First-principles data

Compound; Symmetry; Method; Result
AgMnTe3; #148; r²SCAN+rVV10; "silver electric field gradient (Vzz) 2.83 ×10²¹ V/m²; Ag-site field-gradient asymmetry parameter 0.00; manganese electric field gradient (Vzz) 1.10 ×10²¹ V/m²; Mn-site field-gradient asymmetry parameter 0.00; modulus of the manganese nuclear quadrupole coupling e²Qq/h 8.78 MHz; position of the highest-frequency peak in the manganese NQR spectrum 2.64 MHz"
AgAl3; R-3m; DFT (r2SCAN); "interband imaginary permittivity ε″ at 0.5 eV 95; interband imaginary permittivity ε″ at 0.75 eV 70; interband imaginary permittivity ε″ at 1 eV 47; interband imaginary permittivity ε″ at 1.25 eV 41; interband imaginary permittivity ε″ at 1.5 eV 40; interband imaginary permittivity ε″ at 2 eV 24"